DFT results

CuSeO3 (Pbca); DFT (r2SCAN); m*_DOS (electrons) 6.0 mₑ; 300 K effective density of conduction-band states NC 3.7e+20 cm⁻³; E(next same-spin CB) − E(lowest CB) 0.00 eV; hole effective mass 13 mₑ; density-of-states mass md* for holes 13 mₑ; hole effective density of states (Nv) at room temperature 1.2e+21 cm⁻³
TaScCa2O6 (No. 11); DFT (r2SCAN); m*_DOS (electrons) 1.6 mₑ; 300 K effective density of conduction-band states NC 5e+19 cm⁻³; E_CB2 − E_CB1 0.02 eV; hole effective mass 1.4 mₑ; density-of-states mass md* for holes 2.4 mₑ; hole effective density of states (Nv) at room temperature 9.1e+19 cm⁻³
BiSc3(BO3)4 (R32); DFT (r2SCAN); m*_DOS (electrons) 3.6 mₑ; 300 K effective density of conduction-band states NC 1.7e+20 cm⁻³; E_CB2 − E_CB1 0.26 eV; hole effective mass 4.0 mₑ; density-of-states mass md* for holes 4.9 mₑ; hole effective density of states (Nv) at room temperature 2.8e+20 cm⁻³
C14H8Cl2N4O2 (No. 12); r2SCAN+rVV10; m*_DOS (electrons) 3.3 mₑ; 300 K effective density of conduction-band states NC 1.5e+20 cm⁻³; E_CB2 − E_CB1 0.03 eV; density-of-states mass md* for holes 20 mₑ; hole effective density of states (Nv) at room temperature 2.2e+21 cm⁻³; energy separation between the two highest valence bands 0.01 eV
ZrLiSbS4 (No. 74); DFT (r2SCAN); m*_DOS (electrons) 1.3 mₑ; 300 K effective density of conduction-band states NC 3.8e+19 cm⁻³; E_CB2 − E_CB1 0.50 eV; hole effective mass 0.36 mₑ; density-of-states mass md* for holes 0.41 mₑ; hole effective density of states (Nv) at room temperature 6.6e+18 cm⁻³
Ag3Tb2CsSe5 (No. 63); r2SCAN+rVV10; m*_DOS (electrons) 0.23 mₑ; 300 K effective density of conduction-band states NC 2.8e+18 cm⁻³; E_CB2 − E_CB1 0.39 eV; hole effective mass 0.53 mₑ; density-of-states mass md* for holes 0.69 mₑ; hole effective density of states (Nv) at room temperature 1.4e+19 cm⁻³
C12H16CuN4O4 (No. 14); r2SCAN+rVV10; m*_DOS (electrons) 16 mₑ; 300 K effective density of conduction-band states NC 1.6e+21 cm⁻³; E(next same-spin CB) − E(lowest CB) 0.00 eV; energy separation to the opposite-spin conduction band minimum 1.25 eV; hole effective mass 4.0 mₑ; density-of-states mass md* for holes 4.9 mₑ
AlNaP2S6 (No. 43); DFT (r2SCAN); m*_DOS (electrons) 1.4 mₑ; 300 K effective density of conduction-band states NC 4.3e+19 cm⁻³; E_CB2 − E_CB1 0.69 eV; hole effective mass 3.7 mₑ; density-of-states mass md* for holes 8.1 mₑ; hole effective density of states (Nv) at room temperature 5.8e+20 cm⁻³
platinum(IV) sulfide (PtS2) (No. 166); r2SCAN+rVV10; m*_DOS (electrons) 1.5 mₑ; 300 K effective density of conduction-band states NC 4.7e+19 cm⁻³; E_CB2 − E_CB1 1.11 eV; hole effective mass 1.5 mₑ; density-of-states mass md* for holes 7.3 mₑ; hole effective density of states (Nv) at room temperature 5e+20 cm⁻³
BiSr4SbBr2 (No. 10); r2SCAN+rVV10; m*_DOS (electrons) 0.28 mₑ; 300 K effective density of conduction-band states NC 3.7e+18 cm⁻³; E_CB2 − E_CB1 0.07 eV; hole effective mass 1.2 mₑ; density-of-states mass md* for holes 1.5 mₑ; hole effective density of states (Nv) at room temperature 4.6e+19 cm⁻³
WNaKF6 (No. 163); r2SCAN+U; m*_DOS (electrons) 16 mₑ; 300 K effective density of conduction-band states NC 1.5e+21 cm⁻³; E(next same-spin CB) − E(lowest CB) 0.00 eV; energy separation to the opposite-spin conduction band minimum 0.93 eV; density-of-states mass md* for holes 22 mₑ; hole effective density of states (Nv) at room temperature 2.6e+21 cm⁻³
ReCs2I6 (No. 225); r2SCAN+rVV10; m*_DOS (electrons) 1.9 mₑ; 300 K effective density of conduction-band states NC 6.5e+19 cm⁻³; E(next same-spin CB) − E(lowest CB) 0.17 eV; hole effective mass 1.1 mₑ; density-of-states mass md* for holes 3.0 mₑ; hole effective density of states (Nv) at room temperature 1.3e+20 cm⁻³
Fr3GeS3 (C2/m); r2SCAN+rVV10; m*_DOS (electrons) 1.1 mₑ; 300 K effective density of conduction-band states NC 2.8e+19 cm⁻³; E_CB2 − E_CB1 0.52 eV; hole effective mass 1.5 mₑ; density-of-states mass md* for holes 2.1 mₑ; hole effective density of states (Nv) at room temperature 7.4e+19 cm⁻³
thallium(I) chromate (Tl2CrO4) (No. 12); DFT (r2SCAN); m*_DOS (electrons) 3.4 mₑ; 300 K effective density of conduction-band states NC 1.6e+20 cm⁻³; E_CB2 − E_CB1 0.04 eV; hole effective mass 1.8 mₑ; density-of-states mass md* for holes 2.1 mₑ; hole effective density of states (Nv) at room temperature 7.8e+19 cm⁻³
CrRbTe2 (No. 164); r2SCAN+rVV10; m*_DOS (electrons) 4.8 mₑ; 300 K effective density of conduction-band states NC 2.7e+20 cm⁻³; E(next same-spin CB) − E(lowest CB) 0.20 eV; hole effective mass 0.84 mₑ; density-of-states mass md* for holes 1.7 mₑ; hole effective density of states (Nv) at room temperature 5.8e+19 cm⁻³
ZrPbGeO5 (No. 15); DFT (r2SCAN); m*_DOS (electrons) 2.8 mₑ; 300 K effective density of conduction-band states NC 1.2e+20 cm⁻³; E_CB2 − E_CB1 0.57 eV; hole effective mass 1.1 mₑ; density-of-states mass md* for holes 1.2 mₑ; hole effective density of states (Nv) at room temperature 3.5e+19 cm⁻³
Ca13Nb3Si8O36 (P1); DFT (r2SCAN); m*_DOS (electrons) 11 mₑ; 300 K effective density of conduction-band states NC 8.6e+20 cm⁻³; E(next same-spin CB) − E(lowest CB) 0.31 eV; energy separation to the opposite-spin conduction band minimum 0.05 eV; density-of-states mass md* for holes 11 mₑ; hole effective density of states (Nv) at room temperature 9.2e+20 cm⁻³
Pt2CsS3 (No. 166); r2SCAN+rVV10; m*_DOS (electrons) 1.4 mₑ; 300 K effective density of conduction-band states NC 4e+19 cm⁻³; E_CB2 − E_CB1 0.63 eV; hole effective mass 1.9 mₑ; density-of-states mass md* for holes 7.2 mₑ; hole effective density of states (Nv) at room temperature 4.8e+20 cm⁻³
Rb3HBrCl (No. 11); r2SCAN+rVV10; m*_DOS (electrons) 1.7 mₑ; 300 K effective density of conduction-band states NC 5.7e+19 cm⁻³; E_CB2 − E_CB1 0.57 eV; hole effective mass 8.8 mₑ; density-of-states mass md* for holes 14 mₑ; hole effective density of states (Nv) at room temperature 1.3e+21 cm⁻³
NpRb2I2Cl4 (No. 12); r2SCAN+rVV10; m*_DOS (electrons) 21 mₑ; 300 K effective density of conduction-band states NC 2.4e+21 cm⁻³; E(next same-spin CB) − E(lowest CB) 0.00 eV; hole effective mass 3.5 mₑ; density-of-states mass md* for holes 4.1 mₑ; hole effective density of states (Nv) at room temperature 2.1e+20 cm⁻³
C11H11FN2O (No. 4); r2SCAN+rVV10; m*_DOS (electrons) 6.7 mₑ; 300 K effective density of conduction-band states NC 4.4e+20 cm⁻³; E_CB2 − E_CB1 0.12 eV; hole effective mass 8.0 mₑ; density-of-states mass md* for holes 9.2 mₑ; hole effective density of states (Nv) at room temperature 7e+20 cm⁻³
C24H28LiN8S4Sm (No. 82); r2SCAN+rVV10; m*_DOS (electrons) 7.7 mₑ; 300 K effective density of conduction-band states NC 5.3e+20 cm⁻³; E_CB2 − E_CB1 0.22 eV; hole effective mass 6.3 mₑ; density-of-states mass md* for holes 7.8 mₑ; hole effective density of states (Nv) at room temperature 5.5e+20 cm⁻³
Cs2TlSbF6 (R3); DFT (r2SCAN); m*_DOS (electrons) 1.7 mₑ; 300 K effective density of conduction-band states NC 5.8e+19 cm⁻³; E_CB2 − E_CB1 0.00 eV; hole effective mass 1.5 mₑ; density-of-states mass md* for holes 1.4 mₑ; hole effective density of states (Nv) at room temperature 4.3e+19 cm⁻³
MgNiF5 (P21/c); r2SCAN+U; m*_DOS (electrons) 8.6 mₑ; 300 K effective density of conduction-band states NC 6.3e+20 cm⁻³; E(next same-spin CB) − E(lowest CB) 0.13 eV; hole effective mass 9.7 mₑ; density-of-states mass md* for holes 14 mₑ; hole effective density of states (Nv) at room temperature 1.2e+21 cm⁻³
Mn2CrP3O12 (No. 15); r2SCAN+U; m*_DOS (electrons) 1.1 mₑ; 300 K effective density of conduction-band states NC 2.9e+19 cm⁻³; E(next same-spin CB) − E(lowest CB) 0.47 eV; energy separation to the opposite-spin conduction band minimum 0.10 eV; hole effective mass 3.0 mₑ; density-of-states mass md* for holes 2.5 mₑ
VK5O4F2 (No. 38); DFT (r2SCAN); m*_DOS (electrons) 11 mₑ; 300 K effective density of conduction-band states NC 8.6e+20 cm⁻³; E_CB2 − E_CB1 0.00 eV; hole effective mass 8.2 mₑ; density-of-states mass md* for holes 19 mₑ; hole effective density of states (Nv) at room temperature 2.1e+21 cm⁻³
LiPaPd2As2 (P-3m1); DFT (r2SCAN); m*_DOS (electrons) 4.2 mₑ; 300 K effective density of conduction-band states NC 2.1e+20 cm⁻³; E_CB2 − E_CB1 0.16 eV; hole effective mass 1.6 mₑ; density-of-states mass md* for holes 3.7 mₑ; hole effective density of states (Nv) at room temperature 1.8e+20 cm⁻³
BaWO3(SeO3) (P21/c); DFT (r2SCAN); m*_DOS (electrons) 2.8 mₑ; 300 K effective density of conduction-band states NC 1.2e+20 cm⁻³; E_CB2 − E_CB1 0.00 eV; hole effective mass 3.7 mₑ; density-of-states mass md* for holes 11 mₑ; hole effective density of states (Nv) at room temperature 8.8e+20 cm⁻³
KZnCrCl6 (P-31c); r2SCAN+U+rVV10; m*_DOS (electrons) 16 mₑ; 300 K effective density of conduction-band states NC 1.7e+21 cm⁻³; E(next same-spin CB) − E(lowest CB) 0.00 eV; energy separation to the opposite-spin conduction band minimum 1.09 eV; hole effective mass 14 mₑ; density-of-states mass md* for holes 12 mₑ
hilgardite-type Pb2B5O9I; DFT (r2SCAN); m*_DOS (electrons) 3.4 mₑ; 300 K effective density of conduction-band states NC 1.6e+20 cm⁻³; E_CB2 − E_CB1 0.00 eV; hole effective mass 1.6 mₑ; density-of-states mass md* for holes 3.3 mₑ; hole effective density of states (Nv) at room temperature 1.5e+20 cm⁻³
TbBa2O3Cl (No. 129); DFT (r2SCAN); m*_DOS (electrons) 0.89 mₑ; 300 K effective density of conduction-band states NC 2.1e+19 cm⁻³; E_CB2 − E_CB1 0.47 eV; hole effective mass 1.5 mₑ; density-of-states mass md* for holes 3.6 mₑ; hole effective density of states (Nv) at room temperature 1.7e+20 cm⁻³
SrTi2F10 (C2/c); DFT (r2SCAN); m*_DOS (electrons) 7.2 mₑ; 300 K effective density of conduction-band states NC 4.8e+20 cm⁻³; E_CB2 − E_CB1 0.00 eV; hole effective mass 23 mₑ; density-of-states mass md* for holes 26 mₑ; hole effective density of states (Nv) at room temperature 3.2e+21 cm⁻³